Simulation summary

formula, symmetry, functional, result
LiHoSn, P63mc, r2SCAN, mean atomic volume 22.7 A^3/atom
monoclinic KTl2YCl6, P21/c, r2SCAN+rVV10, average Bader charge of K 0.86 e; average Bader charge of Tl 0.76 e; average Bader charge of Y 2.18 e; average Bader charge of Cl -0.76 e
orthorhombic Ni2PdGe2, Immm, r2SCAN, ε2^inter(3 eV) 11; ε2^inter(5 eV) 13
ZnRuTaO6, P42nm, r2SCAN, maximum spin moment within an atomic sphere 1.53 μB; ΔE (lowest non-altermagnetic order minus lowest altermagnetic order) -32 meV per magnetic atom
monoclinic Sr3CaIr2O9, P21/c, r2SCAN, magnetization M 0.27 Bohr magnetons per atom
monoclinic HfTaNb4, C2/m, r2SCAN, ρλ product along the least favorable axis 8.69 ×10⁻¹⁶ Ω m²
monoclinic CsI4, P21/c, r2SCAN+rVV10, bulk modulus B0 12 GPa
orthorhombic CuAgAu4, Cmmm, r2SCAN, theoretical Eg 0.00 eV